First-principles data

orthorhombic potassium niobate
functional: HSE06
theoretical energy band gap: 3.39 eV

RuIr3Ni2Si3 in P3m1, -2% uniaxial strain along [0001]
functional: r²SCAN
a-axis length: 3.876 angstrom
c: 9.771 angstrom
volumetric mass density: 11.48 g/cc
average nearest-neighbor distance ⟨dNN⟩: 2.349 angstrom
distance from silicon to the closest atom in its first coordination shell: 2.239 angstrom
longest Si–neighbour distance in the first coordination sphere: 2.657 angstrom